DFT results

A (110) thin film of Si2N2O (disilicon dinitride oxide) (thickness: approx. 9 Å) was studied in DFT (PBE), where its EA equals 3.0 eV.